formula  case  functional  remark  hydrogen binding energy (> 0 if bound) relative to the interstitial 4.8 Å within GaN, EF at the CBM of GaN [eV]
V_N–H complex near the SiO2/polar GaN interface  in the GaN, 5.9 Å away from interface 2 with SiO2, nitrogen face (000-1)  HSE06 hybrid DFT  one site in one model; not checked against measurements  1.65